| formula | symmetry | case | functional | formation energy [eV/atom] |
|---|---|---|---|---|
| SnNi₈ | I4/mmm | - | r2SCAN | 0.0 |
| Fe₂Mg₂Se₅ | P2₁/m | - | r2SCAN+rVV10 | -0.8 |
| VSnPt₂Se₆ | Pm | - | r2SCAN+rVV10 | -0.5 |
| YCr6Sn2Ge4 | P6/mmm | - | PBEsol | -0.2 |
| Ru₄VSi₃ | Im3̄m | - | r2SCAN | -0.6 |
| Sc₃LaO₆ | Pcca | nonmagnetic calculation | r2SCAN+rVV10 | -3.8 |
| Ga-I | - | nonmagnetic calculation | r2SCAN | 0.0 |
| Hf₄S₅ | Cm | nonmagnetic calculation | r2SCAN+rVV10 | -1.8 |
| Au₅Fe₂As₃ | Fmmm | - | r2SCAN+rVV10 | 0.2 |
| Sn₂Bi₂O₅ | R3̄m | - | r2SCAN+rVV10 | -1.2 |
| In₃GdO₆ | P3̄m1 | - | r2SCAN | -2.2 |
| TiCrF₇ | C222₁ | - | r2SCAN+U+rVV10 | -3.3 |